Formula  Symmetry  Case  Method  Remark  Ionization energy [eV]
K2NaBi  P63/mmc  (10-10) surface, 9.8 Å film  DFT (PBEsol)  -  2.5
La$_{2}$STe$_{2}$  Cmc2$_{1}$, #36  (010) surface plane, thickness t = 8.8 Å  vdW-DF3-opt1  -  4.3
MgCa$_{2}$O$_{3}$  P-3m1, #164  (11-20) surface plane, thickness t = 4.9 Å  TASK  -  3.3
Cr$_{2}$TeO$_{6}$  P4$_{2}$/mnm, #136  (001) surface plane, thickness t = 4.6 Å  r2SCAN+rVV10  -  4.7
beta-dicobalt diphosphate  -  (110) surface plane, thickness t = 10.0 Å  HSE12  -  8.2
InGaAlP3  Cc  (010) surface, 11.9 Å film  HISS  -  6.1
orthorhombic-I zirconium(IV) oxide  -  (010) surface plane, thickness t = 10.0 Å  HSE06 hybrid DFT  -  8.1
ZrHf$_{2}$S$_{4}$Se$_{2}$  -  zirconium-site vanadium in a sheet, 1 in every 4 substituted  DFT (PBEsol)  -  5.8
InRbP  C2/m, #12  (010) surface plane, thickness t = 4.2 Å  r2SCAN+rVV10+SOC  -  2.3
HgCdMgS$_{3}$  Imm2, #44  (010) surface plane, thickness t = 4.1 Å  DFT (PBEsol)  -  5.9
RuCs$_{2}$O$_{2}$Cl$_{4}$  I4/mmm, #139  (100) surface plane, thickness t = 14.5 Å  HISS+SOC  -  8.3
HfNH  F-43m, #216  (110) surface plane, thickness t = 7.0 Å  HSE06 hybrid DFT  -  4.9
BiYO$_{3}$  R-3, #148  (0001) surface plane, thickness t = 4.9 Å  MS1  -  3.0
Tl2ReCl6  Fm-3m  (111) surface, 5.6 Å film  HISS  not the ground state  7.4
AcKSeTe  R3m, #160  (11-20) surface plane, thickness t = 7.0 Å  r2SCAN meta-GGA  -  4.2
ZrKF$_{5}$  Immm, #71  (001) surface plane, thickness t = 4.6 Å  vdW-DF2  -  9.5
ScY$_{3}$C$_{2}$Se$_{2}$  P3m1, #156  (11-20) surface plane, thickness t = 7.3 Å  HISS  -  4.2
FeTi2O5  Cmcm  (001) surface, 15.0 Å film  r2SCAN+rVV10  -  4.0
Al$_{3}$In$_{2}$P$_{5}$  R3m, #160  (11-20) surface plane, thickness t = 4.0 Å  r2SCAN meta-GGA  -  6.0
PbSbO2I  -  (110) film, about 11 Å thick (on the ordered crystal's own axes), with Cl for the outermost I  DFT (PBEsol)  -  5.8
BiLaO$_{3}$  Pnma, #62  (100) surface plane, thickness t = 9.7 Å  HSE06 hybrid DFT  -  5.9
AgYSSe  R-3m, #166  (0001) surface plane, thickness t = 10.9 Å  DFT (PBEsol)  -  6.2
MgHg2S3  Cmc21  (100) surface, 6.1 Å film  HSE12  -  6.9
In4Se3S  Pm  sheet, 2 layers  r2SCAN+rVV10  doubtful  6.0
In3P2As  Cc  (010) surface, 12.6 Å film  r2SCAN meta-GGA  -  5.3
CoPSe (cobalt phosphoselenide)  P2$_{1}$3, #198  (001) surface plane, thickness t = 13.8 Å  HSE06 hybrid DFT  -  5.7
AlMg$_{2}$NaSe$_{4}$  I-42m, #121  (100) surface plane, thickness t = 6.3 Å  SOGGA  -  5.3
HgPF6Br  -  sheet  r2SCAN meta-GGA  doubtful  10.2
AlBaGeF  P4/nmm, #129  (101) surface plane, thickness t = 3.9 Å  r2SCAN meta-GGA  -  3.4
Pd$_{2}$GeO$_{6}$  -  neutral vacant oxygen site ($\mathrm{Va_{O}}$) (next to 2 Ge and 1 Pd) in a sheet, supercell size: 27 atoms  LAK  doubtful  7.0
PbO (plumbous oxide)  P6$_{3}$mc, #186  ultrathin sheet, 1 monolayer  rVV10  -  4.7
Co$_{3}$CsO$_{6}$  C2/m, #12  (010) surface plane, thickness t = 8.4 Å  DFT (PBEsol)  -  5.4